[r²SCAN] Mg2 Ni9 V1 [P4/mmm, no. 123], Ta on the vanadium site (Ta_{V}), 1 in 4: net spin moment of the cell = 9.192 μB, largest spin moment on one atom = 0.568 μB
[GGA-PBEsol] Mg1 Se1 Te1 Zn1 [R3m, no. 160], Sb on the Se site (Sb_{Se}), 1 in 7: net spin moment of the cell = 1 μB, largest spin moment on one atom = 0.236 μB
[GGA-PBEsol] At1 Cl5 La2 [Pm, no. 6], neutral vacant La site (Va_{La}) (next to 1 At and 8 Cl), 32-atom cell (remark: doubtful): net spin moment of the cell = 3 μB
[TM] Cs1 Cu1 S1 [Cmcm, no. 63], neutral vacant Cs site (Va_{Cs}), 36-atom cell: net spin moment of the cell = 1 μB, largest spin moment on one atom = 0.073 μB
[SOGGA11] OII-HfO2, Lu on the Hf site (Lu_{Hf}), 1 in 8 (remark: doubtful): net spin moment of the cell = 0.020 μB, largest spin moment on one atom = 0.003 μB
[r2SCAN+rVV10] La1 Ni2 O4 [C2/c, no. 15], Zr on the La site (Zr_{La}), 1 in 4: net spin moment of the cell = 3 μB, largest spin moment on one atom = 0.418 μB
[GGA-PBEsol] Fe1 Mo3 Nb4 [Pmmm, no. 47], Cr on the Mo site (Cr_{Mo}) (14-fold site), 1 in 12 (remark: doubtful): net spin moment of the cell = 1.075 μB
[GGA-PBEsol] SrTa4O11 [P6322], Ir substituting for Ta (site 2 of 2), 1 in 8: net spin moment of the cell = 2 μB, largest spin moment on one atom = 0.857 μB
[B1WC] F2 Mn2 O1 Se2 Sr2 [I4/mmm, no. 139], Bi on the Se site (Bi_{Se}), 1 in 8 (remark: doubtful): net spin moment of the cell = 0.001 μB, largest spin moment on one atom = 4.385 μB
[GGA-PBEsol] I4 K1 Rb2 Tl1 [P2/m, no. 10], neutral vacant Tl site (Va_{Tl}), 32-atom cell: net spin moment of the cell = 1 μB, largest spin moment on one atom = 0.099 μB
[r2SCAN+rVV10] La1 O12 Sb5 [R-3m, no. 166], Pb on the Sb site (Pb_{Sb}) (6-fold site), 1 in 10: net spin moment of the cell = 1 μB, largest spin moment on one atom = 0.078 μB
[PBEsol+SOC] Be1 Cr1 S7 Y3 [P63, no. 173], Br on the S site (Br_{S}) (site 2 of 3), 1 in 14 (remark: not the ground state): net spin moment of the cell = 6.977 μB, largest spin moment on one atom = 3.225 μB, largest orbital moment on one atom, in size = 0.016 μB